* (0001) surface of β-Si$_{3}$N$_{4}$ bearing 6.0 NH$_{2}$ and 6.0 NH per square nanometer, band of the symmetric N-H stretch of hydrogen-bonded NH2 bonded to Si (one mode per cell) at the reacting site after the step N-H* + MoF6 → N-MoF5* + HF, simulation cell of 1.5 nm²: rev-vdW-DF2 (remark: the product may have lower forms) d$_{avg}$ of the bonds involved in the stretching mode 1.023 Å